* hexagonal BAs (No. 186), on the lattice of BP: GFN1-xTB (tight binding) lowest q = 0 optical phonon frequency ν_opt (minus sign if imaginary) 120.7 cm⁻¹
* trigonal La2ScAl3O9 (No. 164): PBE lowest q = 0 optical phonon frequency ν_opt (minus sign if imaginary) -256.4 cm⁻¹